Simulation summary

According to r²SCAN, a V_In× center (site 3 of 3) in hexagonal Ag2In (P-6m2, No. 187) (48-site supercell) has an average outward displacement of the defect's nearest neighbors of -0.046 Å and a largest host-atom relaxation distance of 0.092 Å. According to r²SCAN, monoclinic CdZn7S7Se (Pm, No. 6) has a computed maximum bandgap in the neighbourhood of the Fermi energy of 1.894 eV and a computed energy gap between occupied and unoccupied states of 1.894 eV. According to TM, a V_O× center (site 2 of 8) in monoclinic Cd3Ga2HfO8 (Cm, No. 8) (28-atom supercell, elemental reference states) (remark: doubtful: it includes the strain energy of another functional's geometry) has a defect formation enthalpy ΔH_f of 4.85 eV. According to GGA-PBEsol, the (010) surface of Ni2AlP (P21/c) (8.2 Å film) has an electronic DOS in a window of about ±0.2 eV centered on the Fermi energy of 0.545 states/eV per atom. At the HSE level, orthorhombic Zr2PtPdGa2 (Amm2, No. 38) shows an electronic DOS in a window of about ±0.4 eV centered on the Fermi energy of 0.477 states/eV per atom. At the PET-OMAD-S (machine-learned potential) level, the (001) surface of Ti2Mo (I4/mmm) (9.4 Å film) shows a surface formation energy of 1.41 J/m^2. According to GGA-PBEsol, rhombohedral NiCuAl2 (11-20) (R3m, No. 160) (film thickness 5.5 Å) (remark: doubtful) has an electronic DOS in a window of about ±0.2 eV centered on the Fermi energy of 0.685 states/eV per atom. At the GGA-PBEsol level, a V_La× center in trigonal MgLaSn (P31m, No. 157) (27-site supercell) shows an electronic DOS in a window of about ±0.4 eV centered on the Fermi energy of 0.685 states/eV per atom. At the MACE-MPA-0 (machine-learned potential) level, a Ti_Nb center in orthorhombic Cs5Nb2S4Cl9 (Immm, No. 71) (on 1 of 4 sublattice sites) shows a substitutional energy of -0.31 eV. At the BEEF-vdW level, an Al_Zr× center in tetragonal Zr2Pd9Al (P4/mmm, No. 123) (24-site supercell) shows an electronic DOS in a window of about ±0.4 eV centered on the Fermi energy of 0.443 states/eV per atom. According to GGA-PBEsol, a V_Sr× center in rhombohedral Sr2NH (R-3m, No. 166) (28-atom supercell, elemental reference states) has a defect formation enthalpy ΔH_f of 4.32 eV. According to GGA-PBEsol, an Ag_Au center in hexagonal Au2ZnGa2 (P6_3/mmc, No. 194) (on 1 of 12 sublattice sites) has an electronic DOS in a window of about ±0.4 eV centered on the Fermi energy of 0.356 states/eV per atom. At the r²SCAN level, a Fe_Ir center (site 1 of 2) in monoclinic Sc2Ir3Rh3B4 (P2/m, No. 10) (on 1 of 6 sublattice sites) shows an electronic DOS in a window of about ±0.4 eV centered on the Fermi energy of 0.361 states/eV per atom. According to r²SCAN, Li substituting for Mg (4-fold site) in Mg9Si5 (P63/m) (1 in 18) has a unit-cell edge length a of 7.165 Å, a c-axis length of 12.12 Å, an avg. dopant–NN distance (4 neighbors) of 2.740 Å and a change in average atomic volume of -0.780 %. According to vdW-DF3-opt2, trigonal Nb6CN2 (10-10) (P-31m, No. 162) (film thickness 18.4 Å) has an electronic DOS in a window of about ±0.2 eV centered on the Fermi energy of 0.572 states/eV per atom. According to GGA-PBEsol, tetragonal Hf6FeNi (100) (I4/mmm, No. 139) (film thickness 11.2 Å) has an E_vac − E_F of 3.91 eV.